First-principles data

r²SCAN gives tetragonal strontium zirconium oxide [I4/mcm] a total magnetic moment per atom of 0.00 μB per atom.
GGA-PBEsol gives the sodium lithium fluoride Na₂LiF₃ [P3̄m1] an E_form of -2.75 eV atom⁻¹.
r²SCAN gives the molybdenum palladium copper hydride MoPd₃Cu₂H [Pmm2] a crystallographic density Dx of 10.42 g/cm3, a cohesive energy per atom of 4.04 eV atom⁻¹ and a density of states at the Fermi energy of 0.501 per eV per atom.
GGA-PBEsol predicts that intermetallic MgPt₂Be [P4/mmm] has a square-wire resistivity ρ (w = 8 nm, T = 300 K) of 13.6 μΩ cm.
r2SCAN+rVV10 gives Cs2BiCuBr6 [Fm-3m] an average volume per atom of 32.9 Å3/atom.
r2SCAN+rVV10 predicts that the protactinium sulfide PaS₃ [Pm3̄m] has a crystallographic density Dx of 3.85 g/cm3, a cohesive energy per atom of 5.10 eV atom⁻¹ and a density of states at the Fermi energy of 0.588 per eV per atom.
HSE predicts that the rubidium cadmium antimonide Rb₄CdSb₂ [R3̄m] has a calculated direct band gap of 1.40 eV.
r²SCAN predicts that intermetallic BaAu₄Sn₁₂ [Im3̄] has an E_form of -0.23 eV atom⁻¹.